Computed values

We ran r²SCAN+rVV10 on lone tantalum atom on a free-standing one-layer InSe membrane with one missing Se atom in the top face (remark: this method missed its lab check; may not be converged) and found that its transition-state energy relative to the isolated atom, for passage through the sheet is -4.06 eV, its transition-state energy for passing through the sheet, relative to bulk Ta is 4.25 eV and its saddle-point energy for permeation through the sheet, relative to an adatom on the pristine sheet is 0.47 eV.
When one Fe atom on a perfect InSe monolayer without a substrate is calculated with HSE06+rVV10 on r²SCAN+rVV10 geometries (remark: the same calculation in r2SCAN+rVV10 missed its lab check; may not be converged), the transition-state energy relative to the isolated atom, for passage through the sheet is -0.67 eV.
We ran HSE06+rVV10 on r²SCAN+rVV10 geometries on an Sr atom adsorbed on free-standing graphene containing a divacancy with 4 O-for-C substitutions around its edge (remark: the same calculation in r2SCAN+rVV10 missed its lab check; the highest hop lies on one face, not in the crossing) and found that its transition-state energy relative to the isolated atom, for passage through the sheet is -0.70 eV and its saddle-point energy for permeation through the sheet, relative to an adatom on the pristine sheet is 0.32 eV.
When single In atom on freestanding pristine monolayer HfSe2 in the 1T phase is calculated with r²SCAN+rVV10 (remark: this method missed its lab check; may not be converged), the transition-state energy relative to the isolated atom, for passage through the sheet is 2.55 eV and the transition-state energy for passing through the sheet, relative to bulk In is 5.19 eV.
When one V atom on free-standing pristine monolayer 1H-WS2 is calculated with rev-vdW-DF2 on r²SCAN+rVV10 geometries (remark: the same calculation in r2SCAN+rVV10 missed its lab check), the transition-state energy relative to the isolated atom, for passage through the sheet is 0.58 eV.
We ran r²SCAN+rVV10 on one Ti atom on free-standing monolayer 1H-MoS2 with O in place of one S of the upper face (remark: this method missed its lab check) and found that its transition-state energy relative to the isolated atom, for passage through the sheet is -0.71 eV, its transition-state energy for passing through the sheet, relative to bulk Ti is 4.17 eV and its saddle-point energy for permeation through the sheet, relative to an adatom on the pristine sheet is 1.73 eV.
We ran RPBE on r²SCAN+rVV10 geometries on single Ti atom on unsupported 1H-phase WSe2 monolayer with a pore left by removing one W and its full shell of six Se (remark: the same calculation in r2SCAN+rVV10 missed its lab check; may not be converged; includes a lasting relaxation of the sheet; the empty opening is metastable) and found that its transition-state energy relative to the isolated atom, for passage through the sheet is -6.56 eV and its saddle-point energy for permeation through the sheet, relative to an adatom on the pristine sheet is -5.38 eV.
When a single Ru adatom on freestanding graphene with a divacancy passivated by 4 H atoms, one per edge atom is calculated with RPBE on r²SCAN+rVV10 geometries (remark: the same calculation in r2SCAN+rVV10 missed its lab check), the transition-state energy relative to the isolated atom, for passage through the sheet is -1.60 eV and the saddle-point energy for permeation through the sheet, relative to an adatom on the pristine sheet is -0.68 eV.
When one Zr atom on free-standing single-layer 1H-MoS2 with a lone substitutional Nb on one Mo position is calculated with HSE06+rVV10 on r²SCAN+rVV10 geometries (remark: the same calculation in r2SCAN+rVV10 missed its lab check), the transition-state energy relative to the isolated atom, for passage through the sheet is -1.94 eV and the saddle-point energy for permeation through the sheet, relative to an adatom on the pristine sheet is 1.19 eV.
When single Cr atom on freestanding pristine monolayer HfS2 in the 1T phase is calculated with HSE06+rVV10 on r²SCAN+rVV10 geometries (remark: the same calculation in r2SCAN+rVV10 missed its lab check; may not be converged), the transition-state energy relative to the isolated atom, for passage through the sheet is 1.48 eV.
We ran r²SCAN+rVV10 on one Ti atom on free-standing monolayer 1T-HfS2 with one S vacancy in the upper face (remark: this method missed its lab check; may not be converged) and found that its transition-state energy relative to the isolated atom, for passage through the sheet is -1.71 eV, its transition-state energy for passing through the sheet, relative to bulk Ti is 3.16 eV and its saddle-point energy for permeation through the sheet, relative to an adatom on the pristine sheet is 2.39 eV.
When an isolated Ni atom on suspended single-layer h-BN with a V_B defect whose 3 nearest-neighbour atoms are replaced by O is calculated with HSE06+rVV10 on r²SCAN+rVV10 geometries (remark: the same calculation in r2SCAN+rVV10 missed its lab check; an electronic state is unsure), the transition-state energy relative to the isolated atom, for passage through the sheet is 1.32 eV and the saddle-point energy for permeation through the sheet, relative to an adatom on the pristine sheet is 1.55 eV.
We ran rev-vdW-DF2 on r²SCAN+rVV10 geometries on a single Au adatom on freestanding graphene with a four-atom hole (one C and its three neighbours) passivated by one H per rim atom (6 rim atoms) (remark: the same calculation in r2SCAN+rVV10 missed its lab check; the highest hop lies on one face, not in the crossing) and found that its transition-state energy relative to the isolated atom, for passage through the sheet is -0.09 eV and its saddle-point energy for permeation through the sheet, relative to an adatom on the pristine sheet is 0.28 eV.
When an individual Cl atom on a defect-free, free-standing trigonal prismatic (1H) WS2 monolayer is calculated with r²SCAN+rVV10 (remark: r2SCAN+rVV10 missed the one such barrier measured), the energy of the penetration transition state with respect to the isolated atom is 7.80 eV and the energy relative to ½ Cl2 (at the transition state for passing through) is 9.08 eV.
We ran RPBE on r²SCAN+rVV10 geometries on lone lithium atom on a free-standing one-layer GaS membrane with one missing S atom in the top face (remark: the same calculation in r2SCAN+rVV10 missed its lab check) and found that its transition-state energy relative to the isolated atom, for passage through the sheet is -0.33 eV and its saddle-point energy for permeation through the sheet, relative to an adatom on the pristine sheet is 0.61 eV.
When one H atom on free-standing monolayer h-BN with a four-atom hole (one N and its three neighbours) whose 6 rim atoms are replaced by O is calculated with r²SCAN+rVV10 (remark: not checked against measurements; roughly relaxed, and needn't be a minimum or a saddle), the energy relative to the free atom (held at the neck of the widest channel) is 0.03 eV.
We ran RPBE on r²SCAN+rVV10 geometries on one Pt atom on free-standing monolayer 1T-PtSe2 with one Pt vacancy (remark: the same calculation in r2SCAN+rVV10 missed its lab check) and found that its transition-state energy relative to the isolated atom, for passage through the sheet is -2.53 eV and its saddle-point energy for permeation through the sheet, relative to an adatom on the pristine sheet is 0.05 eV.
We ran rev-vdW-DF2 on r²SCAN+rVV10 geometries on single Hf atom on freestanding 1T-PtSe2 monolayer with two Se vacancies at nearest sites on opposite faces (remark: the same calculation in r2SCAN+rVV10 missed its lab check) and found that its transition-state energy relative to the isolated atom, for passage through the sheet is -6.92 eV.
We ran RPBE on r²SCAN+rVV10 geometries on one Al adatom on free-standing monolayer 1H-MoS2 with a 21.8° pentagon-heptagon tilt boundary containing S-S bonds (remark: the same calculation in r2SCAN+rVV10 missed its lab check; the highest hop lies on one face, not in the crossing) and found that its transition-state energy relative to the isolated atom, for passage through the sheet is -1.77 eV and its saddle-point energy for permeation through the sheet, relative to an adatom on the pristine sheet is -0.78 eV.
When one Mo atom on suspended graphene bearing a triple-vacancy defect is calculated with rev-vdW-DF2 on r²SCAN+rVV10 geometries (remark: the same calculation in r2SCAN+rVV10 missed its lab check; may not be converged), the transition-state energy relative to the isolated atom, for passage through the sheet is -7.80 eV and the saddle-point energy for permeation through the sheet, relative to an adatom on the pristine sheet is -7.45 eV.
We ran RPBE on r²SCAN+rVV10 geometries on Re single atom on suspended monolayer h-BN containing a four-atom vacancy cluster (B + 3 nearest neighbours) (remark: the same calculation in r2SCAN+rVV10 missed its lab check; the path didn't fully converge; a second code binds it more weakly) and found that its transition-state energy relative to the isolated atom, for passage through the sheet is -2.46 eV.
When one yttrium atom on an unsupported 1H-WS2 monolayer with two neighbouring columns of sulfur removed is calculated with r²SCAN+rVV10 (remark: this method missed its lab check), the transition-state energy relative to the isolated atom, for passage through the sheet is -1.93 eV, the transition-state energy for passing through the sheet, relative to bulk Y is 2.40 eV and the saddle-point energy for permeation through the sheet, relative to an adatom on the pristine sheet is 0.04 eV.
We ran rev-vdW-DF2 on r²SCAN+rVV10 geometries on single Mn atom on freestanding 1T-PtSe2 monolayer with two Se vacancies at nearest sites on opposite faces (remark: the same calculation in r2SCAN+rVV10 missed its lab check) and found that its transition-state energy relative to the isolated atom, for passage through the sheet is -3.39 eV and its saddle-point energy for permeation through the sheet, relative to an adatom on the pristine sheet is -1.47 eV.
We ran r²SCAN+rVV10 on one nitrogen atom on defect-free free-standing hexagonal bilayer SiO2 (remark: not checked against measurements; roughly relaxed, and needn't be a minimum or a saddle) and found that its energy relative to the free atom (held at the neck of the widest channel) is 0.06 eV.
We ran r²SCAN+rVV10 on a single Ta adatom on free-standing monolayer h-BN with an H-terminated six-atom ring vacancy (6 rim atoms, one H each) (remark: this method missed its lab check) and found that its transition-state energy relative to the isolated atom, for passage through the sheet is -1.35 eV, its transition-state energy for passing through the sheet, relative to bulk Ta is 6.96 eV and its saddle-point energy for permeation through the sheet, relative to an adatom on the pristine sheet is -0.54 eV.
We ran HSE06+rVV10 on r²SCAN+rVV10 geometries on a single Hf adatom on freestanding graphene with a divacancy passivated by 4 H atoms, one per edge atom (remark: the same calculation in r2SCAN+rVV10 missed its lab check) and found that its transition-state energy relative to the isolated atom, for passage through the sheet is -2.13 eV and its saddle-point energy for permeation through the sheet, relative to an adatom on the pristine sheet is -0.51 eV.
When one S atom on free-standing monolayer h-BN with a divacancy is calculated with RPBE-D3(0) on r²SCAN+rVV10 geometries (remark: r2SCAN+rVV10 missed the one such barrier measured; bonds of the sheet break open; the top is no saddle, but the path's highest minimum; partly strain, at r2SCAN+rVV10's lattice constant), the energy of the penetration transition state with respect to the isolated atom is -5.89 eV and the energy relative to an adatom on the pristine sheet (at the transition state for passing through) is -5.17 eV.
When one Sb atom on free-standing single-layer 1H-MoS2 with a lone substitutional Re on one Mo position is calculated with RPBE on r²SCAN+rVV10 geometries (remark: the same calculation in r2SCAN+rVV10 missed its lab check; may not be converged), the transition-state energy relative to the isolated atom, for passage through the sheet is 5.79 eV and the saddle-point energy for permeation through the sheet, relative to an adatom on the pristine sheet is 5.59 eV.
We ran HSE06+rVV10 on r²SCAN+rVV10 geometries on lone zinc atom on a free-standing one-layer GaS membrane with one missing S atom in the top face (remark: the same calculation in r2SCAN+rVV10 missed its lab check; may not be converged) and found that its transition-state energy relative to the isolated atom, for passage through the sheet is 1.28 eV and its saddle-point energy for permeation through the sheet, relative to an adatom on the pristine sheet is 1.43 eV.
When Ga single atom on suspended monolayer h-BN containing a four-atom vacancy cluster (B + 3 nearest neighbours) is calculated with rev-vdW-DF2 on r²SCAN+rVV10 geometries (remark: the same calculation in r2SCAN+rVV10 missed its lab check; the top is a crossing of two electronic states), the transition-state energy relative to the isolated atom, for passage through the sheet is 1.53 eV and the saddle-point energy for permeation through the sheet, relative to an adatom on the pristine sheet is 1.84 eV.
We ran RPBE on r²SCAN+rVV10 geometries on single In atom on freestanding pristine monolayer SnS2 in the 1T phase (remark: the same calculation in r2SCAN+rVV10 missed its lab check; may not be converged) and found that its transition-state energy relative to the isolated atom, for passage through the sheet is 1.39 eV.
When single Y atom on freestanding monolayer h-BN with one N vacancy is calculated with r²SCAN+rVV10 (remark: this method missed its lab check; a lower path may be missing), the transition-state energy relative to the isolated atom, for passage through the sheet is 0.99 eV, the transition-state energy for passing through the sheet, relative to bulk Y is 5.33 eV and the saddle-point energy for permeation through the sheet, relative to an adatom on the pristine sheet is 1.61 eV.